First-principles data

monoclinic Y2HfTiN2O4 (space group C2, no. 5) by MACE-MPA-0 (machine-learned potential) -> bulk modulus 184 GPa
Ca4SeTe3 (space group Cmmm) by PBEsol -> bulk modulus 43 GPa
W2IrNi (space group Pmm2) by PBEsol -> bulk modulus 324 GPa
rhombohedral B5PAs3Sb (space group R3m, no. 160) by PBEsol -> bulk modulus 135 GPa
trigonal Cu2ZrBi2 (space group P-3m1, no. 164) by SOGGA11 (remark: doubtful: it relaxed to a cell whose proportions differ from the given one's by over 8%) -> bulk modulus 68 GPa
tetragonal Ir5CuAl4 (space group P4/mmm, no. 123) by PET-OMat-S (machine-learned potential) -> bulk modulus 223 GPa
orthorhombic TaAu (space group Cmcm, no. 63) by PET-OMat-S (machine-learned potential) -> bulk modulus 187 GPa
tetragonal MoNi6In (space group P4/mmm, no. 123) by PBEsol -> bulk modulus 210 GPa
BaRh2Mg3 (space group P6/mmm) by PBEsol -> bulk modulus 62 GPa
tetragonal Lu3ScS4F4 (space group I4mm, no. 107) by PBEsol -> bulk modulus 122 GPa
tetragonal LiBaP (space group P4/nmm, no. 129) by SevenNet-l3i5 (machine-learned potential) -> bulk modulus 36 GPa
trigonal Pt2CdGa2 (space group P-3m1, no. 164) by PBEsol -> bulk modulus 141 GPa
monoclinic BaTiV2O8 (space group C2/m, no. 12) by SevenNet-l3i5+D3(BJ) (machine-learned potential) -> bulk modulus 48 GPa
CaTiNi2 (space group P4/mmm) by MACE-MPA-0 (machine-learned potential) -> bulk modulus 81 GPa
tetragonal MgZnSn2As4 (space group I-4, no. 82) by PBEsol -> bulk modulus 56 GPa
trigonal In4Al2AsSb5 (space group P3m1, no. 156) by PET-OMat-S (machine-learned potential) -> bulk modulus 43 GPa
cubic MgLaZnIn (space group F-43m, no. 216) by PBEsol -> bulk modulus 55 GPa
monoclinic AlInGa2O6 (space group Cm, no. 8) by rVV10 -> bulk modulus 80 GPa
tetragonal CsKSe (space group P4_2/mmc, no. 131) by SG4 -> bulk modulus 14 GPa
Cs2Nb2TeSSe4 (space group P1) by r2SCAN -> bulk modulus 15 GPa
Al3InGa2As2P4 (space group C2) by PET-OMAD-S (machine-learned potential) -> bulk modulus 73 GPa
trigonal NbW3RuC5 (space group P3m1, no. 156) by PBEsol -> bulk modulus 370 GPa
hexagonal YZrNi4Al2 (space group P-6m2, no. 187) by PBEsol -> bulk modulus 128 GPa
orthorhombic Pt3Pd3Ag3In2Si (space group Cmm2, no. 35) by PET-OMat-S (machine-learned potential) -> bulk modulus 123 GPa
tetragonal LaY2ZrO (space group P4/mmm, no. 123) by PBEsol -> bulk modulus 77 GPa
rhombohedral BaSr2H3O3Br3 (space group R3, no. 146) by PBEsol -> bulk modulus 34 GPa
trigonal BaTiTa2O8 (space group P-3m1, no. 164) by PBEsol -> bulk modulus 71 GPa
monoclinic CdZnSi2Sb2P2 (space group C2, no. 5) by SevenNet-l3i5 (machine-learned potential) -> bulk modulus 58 GPa
trigonal BaAl2C2 (space group P-3m1, no. 164) by PBEsol -> bulk modulus 111 GPa
RbInO2 (space group R3m) by PET-OMAD-S+D3(BJ) (machine-learned potential) -> bulk modulus 96 GPa
cubic ZrIrCuIn (space group F-43m, no. 216) by HSE06 -> bulk modulus 164 GPa
hexagonal BaRh3Ge2 (space group P6/mmm, no. 191) by PBEsol -> bulk modulus 142 GPa